First-principles data

1. cyclopentadienyl adsorbates on molybdenum (110), cell cross-section 1.75 nm^2: rev-vdW-DF2 WF at 4.0 per nm² 3.76 eV, mean net charge per adsorbate from Bader analysis, coverage 4.0 per nm² -1.01 e
2. NH(ads) layer on hex-MoSi2(10-11) (Si-term.), cell cross-section 1.07 nm^2: rev-vdW-DF2 WF at 0.9 per nm² 4.74 eV, mean net charge per adsorbate from Bader analysis, coverage 0.9 per nm² -1.39 e, WF at 5.6 per nm² 3.30 eV, mean net charge per adsorbate from Bader analysis, coverage 5.6 per nm² -1.47 e, WF at 7.5 per nm² 2.93 eV, mean net charge per adsorbate from Bader analysis, coverage 7.5 per nm² -1.49 e
3. single Ni atom on free-standing graphene with a six-atom vacancy (one ring removed) whose 6 edge atoms are substituted by N, adsorption geometry, 66-atom sheet under periodic boundary conditions: r²SCAN+rVV10 φ on the metal-atom side 4.07 eV
4. NiAl(110) slab, initially bare, with O surface coverage of 13.0 atoms per square nanometre, 0.92 nm^2 surface supercell: rev-vdW-DF2//r²SCAN+rVV10 (remark: a rebuilt layer, which a real surface needn't reach; r2SCAN+rVV10 missed its lab check on level shifts; r2SCAN+rVV10's magnetism here may be an artefact) work function (WF) 5.46 eV, Φ(modified) − Φ(unmodified) 0.58 eV